| formula | system | method | remark | B_VRH [GPa] | isotropic aggregate shear modulus, (G_V + G_R)/2 [GPa] |
|---|---|---|---|---|---|
| polar orthorhombic (Pca21) HfO2 with Y on 3.12% of the cation sites and F on 1.56% of the anion sites | stress-free, one quasi-random Hf31YO63F cell | DFT (PBEsol) | not checked against measurements | 218 | 111 |
| monoclinic P21/c Hf0.5Zr0.5O2 co-doped with Ca (3.12%) and Ta (6.25%) on the cation sublattice | relaxed lattice parameters and positions (zero stress), one Zr15Hf14Ta2CaO64 SQS, no configurational averaging | r2SCAN+rVV10 | not checked against measurements | 175 | 97 |
| ZrO2 (polar orthorhombic, No. 29) doped with Sc on 6.25% of cation sites and Cl on 3.12% of anion sites | relaxed lattice parameters and positions (zero stress), one Zr30Sc2O62Cl2 SQS, no configurational averaging | r2SCAN+rVV10 | not checked against measurements | 195 | 102 |
| non-centrosymmetric orthorhombic Pca21 HfO2 with Se on 6.25% of the anion positions | Hf32O60Se4 cell at its equilibrium lattice parameters | DFT (PBEsol) | not checked against measurements | 197 | 82 |
| layered La-doped Pca2₁ HfO2, La on 6.25% of cation sites filling adjacent cation planes ⊥ b in turn, with compensating vacancies on 1.56% of O sites | Hf30La2O63 cell at its equilibrium lattice parameters | DFT (LDA) | not checked against measurements | 218 | 108 |
| HfO2 (polar orthorhombic, No. 29) doped with Y and P on 6.25% and 6.25% of the cation sites respectively | relaxed lattice parameters and positions (zero stress), one Hf28Y2P2O64 SQS, no configurational averaging | DFT (PBEsol) | not checked against measurements | 174 | 66 |
| lanthanum- and hydrogen-doped tetragonal ZrO2 (space group P42/nmc) with La on 3.12% of the cation sites and H on 1.56% of the anion sites | relaxed lattice parameters and positions (zero stress), one Zr31LaO63H SQS, no configurational averaging | r2SCAN+rVV10 | not checked against measurements | 188 | 68 |
| polar orthorhombic Hf0.75Zr0.25O2 with Ti substituting for 6.25% of the cations | relaxed lattice parameters and positions (zero stress), one Hf23Zr7Ti2O64 SQS, no configurational averaging | DFT (PBEsol) | not checked against measurements | 203 | 108 |
| polar orthorhombic Hf0.5Zr0.5O2 whose cation sites are 12.5% La and 6.25% Ti, with 3.12% of the O sites vacant to compensate | relaxed lattice parameters and positions (zero stress), one Hf13Zr13La4Ti2O62 SQS, no configurational averaging | r2SCAN+rVV10 | not checked against measurements | 181 | 79 |
| monoclinic P21/c HfO2 co-doped with Ca (3.12%) and Ta (6.25%) on the cation sublattice | relaxed lattice parameters and positions (zero stress), one Hf29Ta2CaO64 SQS, no configurational averaging | r2SCAN+rVV10 | not checked against measurements | 186 | 102 |
| HfO2 (polar orthorhombic, No. 29) doped with Sc and P on 6.25% and 6.25% of the cation sites respectively | relaxed lattice parameters and positions (zero stress), one Hf28Sc2P2O64 SQS, no configurational averaging | hybrid DFT (HSE06) | not checked against measurements; uncertain, as one strain is very soft | 158 | 69 |
| Hf0.5Zr0.5O2 (polar orthorhombic, No. 29) doped with Sc on 3.12% of cation sites and F on 1.56% of anion sites | relaxed lattice parameters and positions (zero stress), one Zr16Hf15ScO63F SQS, no configurational averaging | hybrid DFT (HSE06) | not checked against measurements | 213 | 113 |
| Mg-doped polar orthorhombic (Pca2_1) Hf0.5Zr0.5O2 with Mg on 3.12% of cation sites, compensating vacancies on 1.56% and uncompensated vacancies on 1.56% of the O sites | relaxed lattice parameters and positions (zero stress), one Zr16Hf15MgO62 SQS, no configurational averaging | hybrid DFT (HSE06) | not checked against measurements | 194 | 101 |
| monoclinic P21/c Hf0.5Zr0.5O2 co-doped with Ba (6.25%) and Nb (12.5%) on the cation sublattice | relaxed lattice parameters and positions (zero stress), one Hf13Zr13Nb4Ba2O64 SQS, no configurational averaging | r2SCAN+rVV10 | not checked against measurements; the monoclinic phase is strongly distorted | 186 | 74 |
| polar orthorhombic (Pca21) HfO2 with Si on 6.25% of the cation sites and Sn on 6.25% of the cation sites | stress-free, one quasi-random Hf28Si2Sn2O64 cell | r2SCAN+rVV10 | not checked against measurements; the polar phase is strongly distorted; uncertain, as one strain is very soft | 161 | 69 |
| ZrO2 (polar orthorhombic, No. 29) doped with Si and Ti on 3.12% and 3.12% of the cation sites respectively | relaxed lattice parameters and positions (zero stress), one Zr30SiTiO64 SQS, no configurational averaging | DFT (r2SCAN) | not checked against measurements; the polar phase is strongly distorted | 193 | 75 |